Crystal & Space group & Method & Result \\
\hline
CaI$_2$·H$_2$O & Imm2 & DFT (r2SCAN) & density 3.61 g/cm³; energy above competing phases 42 meV/atom; cohesive energy 3.45 eV/atom \\
ZnAl & P4/mmm & DFT (r2SCAN) & formation energy 0.04 eV/atom \\
Mg$_2$Hg$_2$Al & P3 & DFT (PBEsol) & volume 19.9 Å³/atom \\
Zr$_2$TiGeO$_8$ & Cmm2 & DFT (r2SCAN) & electronic permittivity 5.08; lowest optical vibration 50 cm⁻¹; highest vibration at Γ, with the longitudinal shift 803 cm⁻¹; largest principal refractive index 2.34; largest principal Born charge of Zr 7.07 e \\